DFT results

With PBEsol on HSE06 geometries, we obtain for F on O's site next to La on Hf's site in HfZrO4 (space group Pc) (polar orthorhombic phase, Hf and Zr in alternate (001) planes, charge +1, spin 1/2, on the O site with 1 Hf and 2 Zr at a mean 2.11 Å, about C1 symmetry, nucleus: O with 1 O at 2.07 Å, 2 Hf at 2.20 to 2.25 Å and 2 Zr at 2.21 to 2.35 Å, 2.07 Å from the atom with the most spin) (remark: a lower, rearranged state exists) a Fermi contact hyperfine coupling a_iso of ¹⁷O of -48.0 MHz, an axial component of the ¹⁷O hyperfine tensor, (A∥ − A_iso)/2 of -57.4 MHz, an e²qQ/h for ¹⁷O of -5.28 MHz and a N↑ − N↓ in the atom's Voronoi cell of 0.362 electrons.
With HSE06, we obtain for Co on Hf's site in HfSiO4 (space group I41/amd) (charge +1, spin 3, about C1 symmetry, nucleus: O with 1 Si at 1.63 Å, 1 Co at 1.97 Å and 1 Hf at 2.25 Å, 1.97 Å from the atom with the most spin) (remark: a lower, rearranged state exists; the ground state is unsure) a Fermi contact hyperfine coupling a_iso of ¹⁷O of -12.8 MHz, an axial component of the ¹⁷O hyperfine tensor, (A∥ − A_iso)/2 of 2.01 MHz, a N↑ − N↓ in the atom's Voronoi cell of 0.120 electrons, an atomic s spin population ρs (PAW sphere) of 0.010 electrons and a p-orbital spin population in the atom's PAW sphere of 0.102 electrons.
Calculations on Ru_{Zr} in monoclinic zirconium oxide (space group P21/c) (charge -1, spin 1/2, about C1 symmetry, nucleus: O with 1 Ru at 1.99 Å and 2 Zr at 2.02 to 2.14 Å, 1.99 Å from the atom with the most spin) with PBEsol on HSE06 geometries yield a Fermi contact hyperfine coupling a_iso of ¹⁷O of -1.36 MHz, an axial component of the ¹⁷O hyperfine tensor, (A∥ − A_iso)/2 of -7.02 MHz, an e²qQ/h for ¹⁷O of -3.22 MHz and a N↑ − N↓ in the atom's Voronoi cell of 0.045 electrons.
With r2SCAN on HSE06 geometries, we obtain for Cr_{Al} in sapphire (aluminium oxide) (charge +2, spin 1/2, about C1 symmetry, nucleus: O with 1 Cr at 1.78 Å and 3 Al at 1.92 to 2.16 Å, 1.78 Å from the atom with the most spin) (remark: in a test radical the isotropic part was over 25% off the all-electron value) a Fermi contact hyperfine coupling a_iso of ¹⁷O of 1.86 MHz and an axial component of the ¹⁷O hyperfine tensor, (A∥ − A_iso)/2 of -12.0 MHz.
Calculations on the Mg_{Ga}–Mg_{Ga} pair in monoclinic gallia (charge 0, spin 1, on the Ga site with 4 O at a mean 1.84 Å and the Ga site with 6 O at a mean 2.00 Å, about C1 symmetry, nucleus: O with 3 Ga at 1.86 to 2.00 Å, 2.48 Å from the atom with the most spin) with PBEsol on HSE06 geometries yield a Fermi contact hyperfine coupling a_iso of ¹⁷O of -12.8 MHz, an axial component of the ¹⁷O hyperfine tensor, (A∥ − A_iso)/2 of -16.0 MHz, an e²qQ/h for ¹⁷O of 2.19 MHz and a N↑ − N↓ in the atom's Voronoi cell of 0.200 electrons.
With DD-PBE0 on HSE06 geometries, we obtain for the Ta_{Hf}–Si_{Hf} pair in m-hafnium dioxide (charge 0, spin 1/2, about C1 symmetry, nucleus: O with 1 Si at 1.67 Å and 2 Hf at 2.13 to 2.18 Å, 1.67 Å from the atom with the most spin) a Fermi contact hyperfine coupling a_iso of ¹⁷O of -67.2 MHz, an axial component of the ¹⁷O hyperfine tensor, (A∥ − A_iso)/2 of -8.94 MHz, an e²qQ/h for ¹⁷O of -3.27 MHz and a N↑ − N↓ in the atom's Voronoi cell of 0.056 electrons.
Calculations on Re_{Ti} in tetragonal strontium titanium oxide (charge +2, spin 1/2, about C1 symmetry, nucleus: O with 1 Re at 1.84 Å, 1 Ti at 2.18 Å and 2 Sr at 2.75 Å, 1.84 Å from the atom with the most spin) with r2SCAN on HSE06 geometries (remark: some of the distortion may be the host's own; in a test radical the isotropic part was over 25% off the all-electron value) yield a Fermi contact hyperfine coupling a_iso of ¹⁷O of 1.77 MHz and an axial component of the ¹⁷O hyperfine tensor, (A∥ − A_iso)/2 of -1.74 MHz.
Calculations on Mn_{Ge} in rutile germanium oxide (charge -1, spin 2, about D2h symmetry, nucleus: O with 3 Ge at 1.86 to 1.93 Å, 3.45 Å from the atom with the most spin, mean of 4 alike) with PBEsol on HSE06 geometries yield a Fermi contact hyperfine coupling a_iso of ¹⁷O of -2.28 MHz, an axial component of the ¹⁷O hyperfine tensor, (A∥ − A_iso)/2 of -0.26 MHz, an e²qQ/h for ¹⁷O of 7.73 MHz and a N↑ − N↓ in the atom's Voronoi cell of 0.005 electrons.
With HSE06, we obtain for the Cu_{i}–C_{O} pair in α-quartz silicon dioxide (charge +2, spin 1/2, about C1 symmetry, nucleus: O with 2 Si at 1.68 to 1.69 Å and 1 Cu at 1.86 Å, 2.54 Å from the atom with the most spin) (remark: may be spin-contaminated) a Fermi contact hyperfine coupling a_iso of ¹⁷O of 22.6 MHz, an axial component of the ¹⁷O hyperfine tensor, (A∥ − A_iso)/2 of 6.64 MHz, an e²qQ/h for ¹⁷O of 5.66 MHz, an EFG asymmetry parameter η of 0.13, a N↑ − N↓ in the atom's Voronoi cell of -0.024 electrons and an atomic s spin population ρs (PAW sphere) of -0.003 electrons.
With HSE06, we obtain for the V_{O}–Si_{La} pair in hexagonal lanthanum(III) oxide (space group P-3m1) (charge +2, spin 1/2, on the O site with 6 La at a mean 2.73 Å, about Cs symmetry, nucleus: O with 4 La at 2.35 to 2.45 Å, 2.35 Å from the atom with the most spin) a Fermi contact hyperfine coupling a_iso of ¹⁷O of -6.50 MHz, an axial component of the ¹⁷O hyperfine tensor, (A∥ − A_iso)/2 of -0.93 MHz, an e²qQ/h for ¹⁷O of -0.77 MHz, an EFG asymmetry parameter η of 0.27, a N↑ − N↓ in the atom's Voronoi cell of 0.008 electrons and an atomic s spin population ρs (PAW sphere) of 0.001 electrons.
With DD-PBE0 on HSE06 geometries, we obtain for the Y_{Zr}–P_{Si} pair in zircon-type ZrSiO4 (charge +1, spin 1/2, about Cs symmetry, nucleus: O with 1 Si at 1.60 Å and 2 Zr at 2.15 to 2.30 Å, 2.67 Å from the atom with the most spin, mean of 2 alike) a Fermi contact hyperfine coupling a_iso of ¹⁷O of -2.92 MHz, an axial component of the ¹⁷O hyperfine tensor, (A∥ − A_iso)/2 of -9.48 MHz and a N↑ − N↓ in the atom's Voronoi cell of 0.052 electrons.
With r2SCAN on HSE06 geometries, we obtain for Co_{Ti} in rutile titania (space group P42/mnm) (charge -1, spin 2, about D2h symmetry, nucleus: O with 2 Ti at 1.93 to 1.94 Å and 1 Co at 1.97 Å, 1.97 Å from the atom with the most spin, mean of 2 alike) (remark: the ground state is unsure; in a test radical the isotropic part was over 25% off the all-electron value) a Fermi contact hyperfine coupling a_iso of ¹⁷O of -17.8 MHz and an axial component of the ¹⁷O hyperfine tensor, (A∥ − A_iso)/2 of -2.37 MHz.